compound	theory	remark	result
amorphous As19Te59Se22	r2SCAN+rVV10	a learned potential made the glass	density 5.271 g/cm^3; elastic modulus 18.025 GPa; average CN 2.287; avg. bond length 2.653 Å; E_form 0.078 eV per atom
amorphous (SnO2)0.488(Ga2O3)0.22(ZnO)0.293	r2SCAN with HSE06's shift	a learned potential made the glass	computed Tauc band gap 2.559 eV; refractive index n at λ = 633 nm 1.998